Calculated properties

Task: estimate the HSE06+BSE result for Mg2PbZnSe4 [Pm].
Answer: 50th-percentile optical transition energy 4.459 eV

Q: What does GGA-PBEsol give for MnNi2Li [Fm-3m]?
A: The lowest zone-centre optic mode frequency (negative when imaginary) is 202.3 1/cm.

Task: estimate the GGA-PBEsol result for PbCdSe2 [I-42d].
Answer: calculated minimum vertical band gap 1.472 eV

Q: What does r²SCAN give for MgPdAu6 [I4/mmm] (remark: doubtful: two programs disagree under PBEsol)?
A: The index of refraction n for 589 nm light is 1.645 and the index of refraction n for 193 nm light is 1.391.

Q: What does HSE give for FeCoPt4Ni4 [P4mm]?
A: The total magnetic moment per atom is 1.1 Bohr magnetons per atom.

Q: What does HSE give for Na2GaBO4 [I-4]?
A: The calculated minimum vertical band gap is 5.894 eV and the mh* (harmonic average over directions) is 2.472 m_0.

Task: estimate the vdW-DF result for Zr2PdSi2 [Immm] (remark: doubtful: the average over energy may be far from the value at the Fermi level itself, and can even change the other way).
Answer: near-Fermi-level density of states (DOS, window half-width ≈ 0.2 eV) 0.681 states/eV per atom

Task: estimate the r²SCAN+D3(BJ) result for TiMo2S2Se4 [P3m1].
Answer: near-Fermi-level density of states (DOS, window half-width ≈ 0.2 eV) 0.258 states/eV per atom